tetragonal Mo4Al (I4/m); PET-OMat-S (machine-learned potential); shear modulus (Hill average): 94.53 GPa; Young's modulus (Hill average): 247.5 GPa; elastic constant C11: 328.5 GPa; elastic constant C12: 150.9 GPa; elastic constant C13: 160.7 GPa; elastic constant C33: 342.1 GPa
monoclinic Cd4Mg2SeTe5 (Cm); PET-OMAD-S (machine-learned potential); shear modulus (Hill average): 12.69 GPa; Young's modulus (Hill average): 34.34 GPa; Poisson's ratio (Hill average): 0.353; longitudinal speed of sound in a polycrystal: 3.302 km/s; transverse speed of sound in a polycrystal: 1.572 km/s; elastic Debye temperature: 164.5 K
tetragonal Co2Pt2Cu3 (I4mm); EAM (force field); shear modulus (Hill average): 51.62 GPa; Young's modulus (Hill average): 139.5 GPa; elastic constant C11: 233.7 GPa; elastic constant C12: 93.12 GPa; elastic constant C13: 140.8 GPa; elastic constant C33: 189.8 GPa
Pt4CoCu5 (C2/m); SevenNet-l3i5 (machine-learned potential); shear modulus (Hill average): 54.05 GPa; Young's modulus (Hill average): 147.4 GPa; Poisson's ratio (Hill average): 0.364; longitudinal speed of sound in a polycrystal: 4.175 km/s; transverse speed of sound in a polycrystal: 1.933 km/s; elastic Debye temperature: 273.7 K